Simulation summary

With r2SCAN, we obtain for the (101) face of HgBeSe2 (mercury beryllium selenide) (space group I-42d) (outermost layer a half layer of Se, subsurface Hg) a mean E_surf of 0.50 J m⁻², an offset of occupied surface levels above the VB edge of 0.49 eV and a mean direction-averaged surface stress (tensile positive) of -0.1 N/m. With r2SCAN, we obtain for the (0001) surface of Zr5Sn2C3 (space group R-3m) (ending in Zr over C and, on the other side, ending in Sn over Zr and C) a mean E_surf of 1.95 J m⁻² and a mean direction-averaged surface stress (tensile positive) of 2.4 N/m. Calculations on the (001) face of TiRu7O16 (titanium ruthenium oxide) (space group Immm) (outermost layer TiRuO4, subsurface Ru2O4 and, on the other side, outermost layer Ru2O4, subsurface Ru2O4 and Ru2O4) with r2SCAN yield a mean E_surf of 1.93 J m⁻² and a mean direction-averaged surface stress (tensile positive) of -0.5 N/m. Calculations on the (001) face of Ba2AgMoO6 (barium silver molybdenum oxide) (space group C2/m) (outermost layer Ag, subsurface O and, on the other side, outermost layer O, subsurface Ba) with r2SCAN yield a mean E_surf of 0.68 J m⁻² and a mean direction-averaged surface stress (tensile positive) of 0.1 N/m. Calculations on the (103) surface of Ag2BeGeSe4 (space group I-4) (ending in Se over Ge and, on the other side, ending in Ag over Se and Ag) with r2SCAN yield a mean E_surf of 0.45 J m⁻² and a mean direction-averaged surface stress (tensile positive) of 0.5 N/m. Calculations on the (001) face of Ca-Pd-Al compound Ca2Pd2Al (space group C2/c) (outermost layer Al, subsurface Ca and, on the other side, outermost layer Ca, subsurface 2 Pd) with r2SCAN yield a mean E_surf of 1.17 J m⁻² and a mean direction-averaged surface stress (tensile positive) of 1.1 N/m. Calculations on the (101) surface of BaNb4O6 (space group P4/mmm) (ending in half a plane of NbO2 over NbO2 and BaNb) with r2SCAN yield a mean E_surf of 1.87 J m⁻² and a mean direction-averaged surface stress (tensile positive) of 1.4 N/m. With r²SCAN+rVV10, we obtain for the (33-1) surface of Mg2CdTe3 (space group Cc) (ending in Mg2CdTe3 over Mg2CdTe3) a mean E_surf of 0.44 J m⁻² and a mean direction-averaged surface stress (tensile positive) of 0.2 N/m. Calculations on the (101) face of Ba2Sb (barium antimonide) (space group I4/mmm) (outermost layer Ba, subsurface Ba and Sb and, on the other side, outermost layer Ba, subsurface Sb) with r²SCAN+rVV10 yield a mean E_surf of 0.53 J m⁻² and a mean direction-averaged surface stress (tensile positive) of 0.7 N/m. With r2SCAN, we obtain for the (100) face of Tm2Mn3Si5 (thulium manganese silicide) (space group P4/mnc) (outermost layer Mn, subsurface Tm and, on the other side, outermost layer Mn, subsurface 3 Si) a mean E_surf of 1.74 J m⁻² and a mean direction-averaged surface stress (tensile positive) of 0.4 N/m. Calculations on C15 NbCr2 (111) (outermost layer 3 Cr, subsurface Nb and, on the other side, outermost layer Nb, subsurface Cr) with r2SCAN yield a mean E_surf of 3.46 J m⁻² and a mean direction-averaged surface stress (tensile positive) of 2.5 N/m. With r2SCAN, we obtain for the (0001) face of NdAuSb (neodymium gold antimonide) (space group P63/mmc) (outermost layer Nd, subsurface Au and, on the other side, outermost layer Au, subsurface Sb) a mean E_surf of 1.12 J m⁻² and a mean direction-averaged surface stress (tensile positive) of 0.3 N/m. Calculations on the (100) face of Co-Ni-Al compound CoNiAl2 (space group P4/mmm) (outermost layer CoNi, subsurface 2 Al and, on the other side, outermost layer 2 Al, subsurface CoNi) with r2SCAN yield a mean E_surf of 2.70 J m⁻² and a mean direction-averaged surface stress (tensile positive) of 2.5 N/m. Calculations on Zn2TeSe (001) (space group P-4m2) (outermost layer a half layer of Zn, subsurface Se and, on the other side, outermost layer a half layer of Zn, subsurface Te) with r²SCAN+rVV10 yield a mean E_surf of 0.63 J m⁻² and a mean direction-averaged surface stress (tensile positive) of -0.2 N/m. Calculations on V2GeC MAX phase (0001) (outermost layer V, subsurface C and, on the other side, outermost layer Ge, subsurface V) with r2SCAN yield a mean E_surf of 2.36 J m⁻² and a mean direction-averaged surface stress (tensile positive) of 3.3 N/m. With r2SCAN, we obtain for alpha-V3S (100) (outermost layer V, subsurface 2 V and, on the other side, outermost layer 2 V, subsurface V2S2) a mean E_surf of 2.36 J m⁻² and a mean direction-averaged surface stress (tensile positive) of 0.7 N/m. With r2SCAN, we obtain for the (111) face of Co2AlSi (cobalt aluminum silicide) (space group Fm-3m) (outermost layer Al, subsurface Co and, on the other side, outermost layer Co, subsurface Si) a mean E_surf of 2.41 J m⁻² and a mean direction-averaged surface stress (tensile positive) of 4.1 N/m. With r2SCAN, we obtain for the (21-30) face of Nb9PdAs7 (niobium palladium arsenide) (space group P-6) (outermost layer NbAs (out of Nb2As), subsurface As and, on the other side, outermost layer Nb (out of Nb2As), subsurface As) a mean E_surf of 1.80 J m⁻² and a mean direction-averaged surface stress (tensile positive) of 0.0 N/m. Calculations on the (001) face of Y2Sc4Al3C3 (yttrium scandium aluminum carbide) (space group C2/c) (outermost layer 3 Al, subsurface Y and, on the other side, outermost layer Y, subsurface 2 Sc) with r2SCAN yield a mean E_surf of 1.29 J m⁻² and a mean direction-averaged surface stress (tensile positive) of 0.3 N/m. With r2SCAN, we obtain for the (101) face of La-Ru-In compound La9Ru4In5 (space group I4/mmm) (outermost layer La, subsurface Ru and, on the other side, outermost layer La, subsurface In and Ru) a mean E_surf of 0.85 J m⁻² and a mean direction-averaged surface stress (tensile positive) of 0.8 N/m. With r²SCAN+rVV10, we obtain for the (210) face of In3GaSb4 (indium gallium antimonide) (space group P-43m) (outermost layer a half layer of Sb, subsurface 2 In and, on the other side, outermost layer a half layer of Sb, subsurface Sb and InGa) a mean E_surf of 0.74 J m⁻² and a mean direction-averaged surface stress (tensile positive) of 1.0 N/m. Calculations on the (11-23) face of Ti3N (titanium nitride) (space group R-3c) (outermost layer N, subsurface 2 Ti and, on the other side, outermost layer 2 Ti, subsurface Ti) with r2SCAN yield a mean E_surf of 2.25 J m⁻² and a mean direction-averaged surface stress (tensile positive) of 1.1 N/m. With r2SCAN, we obtain for the (01-12) face of Ir3S8 (iridium sulfide) (space group R-3) (outermost layer a half layer of IrS2, subsurface S) a mean E_surf of 0.99 J m⁻² and a mean direction-averaged surface stress (tensile positive) of 0.7 N/m. With r2SCAN, we obtain for the (001) surface of CaReO4Cl·2H2O (space group Cmcm) (ending in O over CaReO2Cl and, on the other side, ending in 2 H over 2 O) a mean E_surf of 0.35 J m⁻², an offset of occupied surface levels above the VB edge of 0.60 eV and a mean direction-averaged surface stress (tensile positive) of 0.5 N/m. With r2SCAN, we obtain for the (103) surface of SrMnRhGe2 (space group I-4m2) (ending in Rh over Ge and, on the other side, ending in Mn over Ge) a mean E_surf of 1.00 J m⁻² and a mean direction-averaged surface stress (tensile positive) of 0.1 N/m. With r2SCAN, we obtain for the (100) surface of RuRh4Al5 (space group P4/mmm) (ending in Al (out of 5 Al) over RuRh4 and, on the other side, ending in 4 Al (out of 5 Al) over RuRh4) a mean E_surf of 2.85 J m⁻² and a mean direction-averaged surface stress (tensile positive) of 1.7 N/m. With r2SCAN, we obtain for the (01-1) face of Ba2MoO5 (barium molybdenum oxide) (space group P1) (outermost layer O (out of BaO), subsurface O, MoO, Ba (out of BaO) and O) a mean E_surf of 0.43 J m⁻², an offset of occupied surface levels above the VB edge of 0.27 eV and a mean direction-averaged surface stress (tensile positive) of 0.3 N/m. With r²SCAN+rVV10, we obtain for CuGaTeSe (101) (space group I212121) (outermost layer Te, subsurface Ga and, on the other side, outermost layer Cu, subsurface Se) a mean E_surf of 0.56 J m⁻² and a mean direction-averaged surface stress (tensile positive) of 0.1 N/m. Calculations on Cd3Se2S (13-3) (space group Cc) (outermost layer Cd3Se2S, subsurface Cd3Se2S) with r²SCAN+rVV10 yield a mean E_surf of 0.51 J m⁻² and a mean direction-averaged surface stress (tensile positive) of 0.3 N/m. Calculations on barium indate (001) (space group C2/c) (outermost layer a half layer of BaO2, subsurface In) with r2SCAN yield a mean E_surf of 0.90 J m⁻² and a mean direction-averaged surface stress (tensile positive) of 0.0 N/m. With r2SCAN, we obtain for the (110) face of Fe-Ir compound FeIr7 (space group Fm-3m) (outermost layer 4 Ir, subsurface FeIr3 and, on the other side, outermost layer FeIr3, subsurface 4 Ir) a mean E_surf of 2.97 J m⁻² and a mean direction-averaged surface stress (tensile positive) of 3.0 N/m. With r2SCAN, we obtain for the (010) face of m = 8 monophosphate tungsten bronze W4O10(PO4) (outermost layer WO5 (out of W3O9), subsurface W2O10P2 and, on the other side, outermost layer W2O4 (out of W3O9), subsurface W3O9 and W2O10P2) a mean E_surf of 1.87 J m⁻² and a mean direction-averaged surface stress (tensile positive) of -1.4 N/m.